formula; case; theory; remark; eigenvalue of A(²⁹Si) closest to zero [MHz]; intermediate-magnitude principal value of the ²⁹Si hyperfine tensor [MHz]; ²⁹Si principal hyperfine coupling constant of largest magnitude [MHz]
Si; Zn–Fe complex (Zn_Si–Fe_i), charge -1, spin 3/2, about C3v symmetry, nucleus: Si with 4 Si at 2.35 to 2.36 Å, 4.61 Å from the atom with the most spin, mean of 3 alike; HSE06; the isotropic part lacks core polarization; -2.36; -2.49; -3.53